With r2SCAN+rVV10, we obtain for the etch step H(g) → H (on the site's neighbour Ge), with the surface's Ge-Ge parted (the first reaction of H• near the Ge-Ge back bond of (*Ge)3GeF) on F-covered Ge(111) with one adatom bound to each topmost Ge (periodic slab with a lateral area of 1.25 nm²) (remark: a state is metallic, and so sensitive to the k-mesh) a new Ge-H bond length in the product of 1.54 angstrom.